DFT results

Compound, Symmetry, Case, Theory, Remark, Result
SrCaAsN, Cmcm, -, r²SCAN, -, density of states within about 0.2 eV of the Fermi energy 0.359 states/eV per atom
Hg2TeS, P4/mmm, -, r²SCAN, -, density of states within about 0.2 eV of the Fermi energy 0.449 states/eV per atom; mean Fermi speed 6.499 10⁵ m/s
Rb3OsO4, I4/mmm, -, r²SCAN, "doubtful: the average over energy may be far from the value at the Fermi level itself, and can even change the other way", density of states within about 0.2 eV of the Fermi energy 0.666 states/eV per atom
Mg2RhAl3, R-3m, under an applied pressure of 20 GPa, HSE, -, density of states within about 0.2 eV of the Fermi energy 0.244 states/eV per atom
Hf2Ti4NiSb, Pm, -1.6% biaxial strain in the (100) plane, GGA-PBEsol, -, density of states within about 0.2 eV of the Fermi energy 0.910 states/eV per atom; strain-induced change in total energy 7.113 meV/atom; average in-plane stress (tensile positive) -4.372 GPa
Ta7Cr, C2/m, -, GGA-PBEsol, -, density of states within about 0.2 eV of the Fermi energy 1.145 states/eV per atom
HfNb2Si3Ge3, C2, -, AM05, -, density of states within about 0.2 eV of the Fermi energy 0.239 states/eV per atom
FeRh6Pd, Pmm2, -, r²SCAN, not the ground state, density of states within about 0.2 eV of the Fermi energy 1.337 states/eV per atom; DOS spin polarization near EF 12.97 %; highest spin magnetic moment among all atomic sites 3.332 Bohr magnetons
rutile-type PdF2, P42/mnm, started as rutile, SCAN+rVV10, -, density of states within about 0.2 eV of the Fermi energy 0.791 states/eV per atom
Pd3TeSe5, R3, lattice fixed to that of Pt3TeSe5, LAK, -, density of states within about 0.2 eV of the Fermi energy 0.355 states/eV per atom
Ta2N, P-31m, +0.75% biaxial strain in the (0001) plane, GGA-PBEsol, -, density of states within about 0.2 eV of the Fermi energy 0.352 states/eV per atom; strain-induced change in total energy 2.025 meV/atom; average in-plane stress (tensile positive) 3.652 GPa
MnNbZn6, P4/mmm, -, HSE12s, -, density of states within about 0.2 eV of the Fermi energy 0.262 states/eV per atom; DOS spin polarization near EF 11.24 %; highest spin magnetic moment among all atomic sites 4.422 Bohr magnetons
bcc copper, -, -, r²SCAN, -, density of states within about 0.2 eV of the Fermi energy 0.294 states/eV per atom; mean Fermi speed 11.37 10⁵ m/s; total energy with respect to the face-centered cubic phase 30.61 meV/atom
rutile VO2, P42/mnm, -, r2SCAN+D3(BJ), -, density of states within about 0.2 eV of the Fermi energy 0.451 states/eV per atom; DOS spin polarization near EF 100 %; highest spin magnetic moment among all atomic sites 0.955 Bohr magnetons
Hf6Bi2As, P-62m, lattice fixed to that of Hf6Sb2As, rev-vdW-DF2, -, density of states within about 0.2 eV of the Fermi energy 0.692 states/eV per atom
Mn5Ga2Al, I4/mmm, -, HSE, not the ground state, density of states within about 0.2 eV of the Fermi energy 0.433 states/eV per atom; DOS spin polarization near EF -34.98 %; highest spin magnetic moment among all atomic sites 3.459 Bohr magnetons
Mg2ScWO6, R3, -, WC, -, density of states within about 0.2 eV of the Fermi energy 0.659 states/eV per atom
CrIn, P4/nmm, -, SCAN+rVV10, not the ground state; doubtful, density of states within about 0.2 eV of the Fermi energy 0.875 states/eV per atom; mean Fermi speed 3.855 10⁵ m/s
Ba3Zn2Sn2Pb2, Cm, -, BEEF-vdW, -, density of states within about 0.2 eV of the Fermi energy 0.282 states/eV per atom
Ag2CuAl, P4/mmm, lattice fixed to that of Ni2CuAl, GGA-PBEsol, -, density of states within about 0.2 eV of the Fermi energy 0.244 states/eV per atom; mean Fermi speed 11.77 10⁵ m/s; shear modulus (VRH average) 101.7 GPa; Hill Young's modulus EH 283.8 GPa; c11 561.0 GPa; c12 374.0 GPa
Sc3NiZn2, P-3m1, at 12 GPa, vdW-DF2, -, density of states within about 0.2 eV of the Fermi energy 0.707 states/eV per atom
HfZr2Ga4, Immm, -, r²SCAN, -, density of states within about 0.2 eV of the Fermi energy 0.395 states/eV per atom
In4SnC2Te, P-6m2, -, TM, -, density of states within about 0.2 eV of the Fermi energy 0.312 states/eV per atom
ordered Ti0.5Hf0.5N, R-3m, under an applied pressure of 6 GPa, r²SCAN, -, density of states within about 0.2 eV of the Fermi energy 0.378 states/eV per atom; mean Fermi speed 6.653 10⁵ m/s